DFT results

r²SCAN run on regular O atom (as a self-trapping site) near the interface of amorphous Al2O3 on amorphous InGa3Zn2O8, 0.1 Å into the amorphous InGa3Zn2O8 from interface 1, at a site bonded to 1 Al + 1 Ga (remark: one site in one model; shallow levels aren't counted) finished: stable charge state across the a-InGa3Zn2O8 band gap = 0.00 e
HSE run on Si on Hf's site near the interface of amorphous HfO2 on amorphous InGa3Zn2O8, 0.8 Å into the amorphous HfO2 from interface 2, at a site bonded to 6 O (remark: one site in one model; shallow levels aren't counted) finished: stable charge state across the a-InGa3Zn2O8 band gap = 0.00 e